Simulation summary

orthorhombic Os2Tm5Te2 in No. 64; r²SCAN+rVV10; mean atomic volume 24.9 Å³ per atom
BaMg2Sn in P4/nmm; r²SCAN; mean atomic volume 30.9 Å³ per atom
monoclinic VCdCaO3Te in No. 4; r²SCAN; calculated density 4.45 g/cm³; energy above the convex hull of competing phases 173 meV/atom; atomisation energy per atom 4.81 eV atom⁻¹; density of states at the Fermi energy 0.27 per eV per atom
orthorhombic BiPb2NaTeSe3 in No. 47; r²SCAN+rVV10; E_form -0.63 eV atom⁻¹